When monoclinic ordered Hg0.5Zn0.5Te in Cm is calculated with DFT-HSE06, the mean distance from Hg to its 4 nearest neighbours is 2.828 Å.